Simulation summary

compound & symmetry & case & method & remark & result \\
\hline
hexagonal Lu2Se(20-21) surface & P63/mmc & - & r2SCAN+rVV10 & - & surface energy 1.1 J/m2 \\
Heusler Ni2MnGe & Fm-3m & - & r2SCAN & - & magnetization M 1.1 Bohr magnetons per atom \\
hexagonal PbRbIO6 & P6322 & gap: own, wavelength: 589, thickness: 500 & r2SCAN with independent particles and r2SCANh's gap, at long wavelengths & - & independent-particle refractive index in the long-wavelength limit 1.81; Δn(ω→0) in the IPA 0.107 \\
rhombohedral AlZn3Nb2 & R-3m & - & r2SCAN & - & line resistivity at 8 nm linewidth and 300 K (square cross-section, r2SCAN with any spin-orbit coupling correction) 53.0 μΩ·cm; r2SCAN Drude scattering time τ of electrons at 300 K, including any SOC correction 13.2 fs; Ziman resistivity ρe-ph at T = 77 K (r²SCAN plus SOC correction, if any) 3.99 μΩ·cm; unscreened free-carrier plasma energy (r2SCAN meta-GGA, any SOC correction included) 3.38 eV; temperature coefficient of the phonon-limited resistivity at 300 K (r2SCAN, with any spin-orbit correction) 0.377 % per K; ratio of worst-direction to best-direction resistivity in r2SCAN, after any SOC correction 1.04 \\
Cd2Sb2AsCl & C2/c & - & HSE06 & - & calculated minimum direct band gap 1.42 eV \\
cubic Ga3InAs4 & P-43m & - & r2SCAN+rVV10 & - & highest principal lattice thermal conductivity (LTC) at 300 K from an r2SCAN phonon BTE calculation 24.37 W/(m K) \\
tetragonal SnIn2Y & P4/mmm & - & r2SCAN+rVV10 & - & formation energy -0.5 eV per atom \\
rhombohedral YLi3S3 & R-3 & gap: G0W0, wavelength: 193, thickness: 500 & r2SCAN with independent particles and G0W0's gap & - & polarization anisotropy of the absorption onset 0.11 eV; abs. coeff. (193 nm) 57.97 per μm; theoretical maximum solar cell efficiency for a film 500 nm thick 0.0 %; independent-particle electronic dielectric constant 4.10; νd 25.9 \\
orthorhombic In2AuDy & Cmcm & - & r2SCAN & 4f levels left out & calculated electronic band gap 0.0 eV \\
monoclinic GaSbS4 & P2/m & - & AMSET without the carriers' screening of phonons (r2SCAN's bands fitted to HSE06's, with spin-orbit coupling) & - & μn at 900 K from AMSET 16 cm² V⁻¹ s⁻¹; n-type PF_max at 900 K calculated with AMSET 9.1 μW/(cm K²); n-type Seebeck coefficient S (10¹⁹ cm⁻³, 900 K, AMSET) -385 μV K⁻¹; maximum n-type thermoelectric figure of merit at 900 K for an assumed κL 0.58; μe (AMSET, 900 K, second-best axis) 14 cm² V⁻¹ s⁻¹; 1/τ_POP (electrons, pure crystal, 900 K) 217.4 per ps \\
monoclinic TaSbO5 & C2/c & start: r²SCAN & G0W0 from r2SCAN & - & smallest direct energy gap from single-shot GW with r²SCAN orbitals and eigenvalues 5.20 eV; G₀W₀/r²SCAN gap difference Eg(direct) − Eg(fundamental) 0.35 eV \\
rhombohedral HgMgO2 & R-3m & start: r²SCAN & G0W0 from r2SCAN & - & smallest direct energy gap from single-shot GW with r²SCAN orbitals and eigenvalues 4.11 eV; G₀W₀/r²SCAN gap difference Eg(direct) − Eg(fundamental) 0.50 eV \\